Simulation summary

Crystal; Space group; Functional; Magnetic moment [μB per atom]
ZnSnBi2 intermetallic; I-42d, #122; r2SCAN; 0.0
Y4GeSe3; I4/mmm, #139; PBEsol; 0.0